Calculations on gamma-TiAl in P4/mmm, No. 123 (uniaxial ε_[110] = +2.25%, ε_⊥ = 0) with GGA-PBEsol (remark: without LO-TO splitting) yield a highest optical phonon frequency at Γ of 302 cm-1.
With PBEsol+D3, we obtain for cubic potassium lead fluoride KPbF3 in Pm-3m, No. 221 (remark: without LO-TO splitting) a highest optical phonon frequency at Γ of 270 cm-1.
With r2SCAN meta-GGA, we obtain for cubic intermetallic LuNi2 in Fd-3m, No. 227 (lattice parameters set to ScNi2 values) (remark: without LO-TO splitting) a highest optical phonon frequency at Γ of 337 cm-1.
With GGA-PBEsol, we obtain for tetragonal intermetallic MnCdAl2 in I4/mmm, No. 139 (remark: not the ground state; without LO-TO splitting) a highest optical phonon frequency at Γ of 334 cm-1.